{"formula": "cubic AlFe2", "sg": "Fd-3m", "xc": "GGA-PBEsol", "atomic volume [A^3/atom]": 11.9}
{"formula": "monoclinic Ge4Ni2PdPt", "sg": "Pm", "case": "superlattice with a 2 + 2 repeat", "xc": "GGA-PBEsol", "density of states N(E) averaged over approximately E_F ± 0.4 eV [states/eV per atom]": 0.315}
{"formula": "GeSe2", "case": "freestanding sheet", "xc": "PBE+D3(BJ)", "formation energy [eV per atom]": -0.08}
{"formula": "hexagonal ordered Ti2Al0.5Ga0.5C", "sg": "P-6m2", "case": "superlattice with a 1 + 1 repeat", "xc": "GGA-PBEsol", "density of states N(E) averaged over approximately E_F ± 0.4 eV [states/eV per atom]": 0.385}
{"formula": "Ti4CoNiCu2", "sg": "P4mm", "case": "1 + 1 superlattice", "xc": "GGA-PBE", "atomic volume [A^3/atom]": 14.0}
{"formula": "hexagonal ordered Rb0.25Na0.25Li0.5Se", "sg": "P-6m2", "case": "superlattice with a 1 + 1 repeat", "xc": "GGA-PBEsol", "calculated electronic band gap [eV]": 0.60}
{"formula": "trigonal AlMoN2", "sg": "P3m1", "xc": "GGA-PBEsol", "density ρ [g/cm^3]": 5.646, "mean nearest-neighbour distance [Å]": 1.909, "cell length a [Å]": 2.995, "cell length c [Å]": 5.715, "mean separation ⟨d⟩ between molybdenum and its 4 closest neighbors [Å]": 2.058}
{"formula": "TiS2", "case": "sheet, two layers, parallel, S over Ti", "xc": "vdW-DF-cx", "remark": "doubtful", "density of states N(E) averaged over approximately E_F ± 0.2 eV [states/eV per atom]": 0.136}
{"formula": "orthorhombic NbP4Re2W", "sg": "Pmm2", "case": "superlattice with a 1 + 1 repeat", "xc": "PET-OMAD-S (machine-learned potential)", "incompressibility [GPa]": 223}
{"formula": "SnS2", "case": "sheet, two layers, turned 180°, S over S", "xc": "PBE+D3(BJ)", "calculated electronic band gap [eV]": 1.47}
{"formula": "AlGaP2", "sg": "P-4m2", "case": "2 + 2 superlattice", "xc": "GLLB-SC", "remark": "doubtful", "effective mass of electrons [mₑ]": 0.36}
{"formula": "HfScV2Al4Sb4", "sg": "C222", "case": "1 + 1 superlattice", "xc": "LDA", "density of states N(E) averaged over approximately E_F ± 0.4 eV [states/eV per atom]": 0.517}